Simulation summary

The (111) surface of La6In2N in Fm-3m (17.5 Å film) was studied in HSE06 hybrid DFT, where its theoretical E_gap equals 0.00 eV.

Within TASK, a sheet of PbO in P63mc (2 layers) is found to have a hole effective mass (harmonic mean over directions) of 2.199 m_0.

Within vdW-DF-cx, a (110) slab of Sc₄TiAs₅ in I4/m (11.9 Å thick) is found to have an E_vac − EF of 3.92 eV.

Ge substituting for Si in CaFe2Si2 in I4/mmm (1 in 10) was studied in r2SCAN meta-GGA, where its DOS within ~0.4 eV of EF equals 0.525 states/eV per atom, its spin polarization P close to the Fermi level equals 9.52 %, its net spin magnetic moment per cell equals 20.34 μB and its largest atomic spin magnetic moment equals 2.335 μB.

A V_La[0] center (8-fold site) in La₃In₃Ga in P-1 (28 atoms per supercell, pure elements as reference) was studied in r2SCAN+SOC (remark: doubtful: it includes the strain energy of another functional's geometry), where its E_f equals 2.91 eV.

A (110) slab of L10 FeNi in P4/mmm (3.5 Å thick) was studied in MACE-MPA-0 (machine-learned potential), where its γ_surf equals 2.08 J/m2.

A Te_S center (site 1 of 3) in a sheet of Hf₂Pt₂S₃Se₅ (1 out of 9) was studied in DFT (PBEsol), where its E_vac − E_VBM equals 5.54 eV.

Ti substituting for Zr in ZrHg in P4/mmm (1 in 16) was studied in HSE06 hybrid DFT (remark: doubtful: the cells may be in different spin or electronic states, so their differences needn't come from the stated change), where its ΔE_sub equals -0.35 eV.

Within HSE06 hybrid DFT, a v_Ti[0] center in ZrTi₂V₃C₆ in P-1 (24 atoms per supercell, pure elements as reference) (remark: doubtful: it includes the strain energy of another functional's geometry) is found to have an E_f of 7.17 eV.

Within r2SCAN meta-GGA, a Ge_Bi center in NaBi₂ in Fd-3m (1 out of 16) (remark: doubtful) is found to have a ΔE_sub of 0.77 eV.

CsHgBrI₂ in P2₁/m was studied in GAM, where its CBM effective mass equals 0.41 m_0.

A Teᵢ[0] center in ordered MoS₁.₇₅Te₀.₂₅ in Cm (24 atoms per supercell, pure elements as reference) was studied in r2SCAN meta-GGA (remark: doubtful: it includes the strain energy of another functional's geometry), where its E_f equals 3.34 eV.